| Compound | Symmetry | Method | Remark | ΔH_mix relative to CdTe (F-43m) and HgTe (F-43m) [meV per atom] |
|---|---|---|---|---|
| Cd3HgTe4 | P-43m | PET-OMat-S (machine-learned potential) | - | 3.479 |
| cubic cadmium mercury telluride CdHg3Te4 | P-43m | PBEsol+D3(BJ) | doubtful: it includes the strain energy of another functional's geometry | 2.978 |
| tetragonal cadmium mercury telluride CdHgTe2 | P-4m2 | PET-OMat-S (machine-learned potential) | - | 5.218 |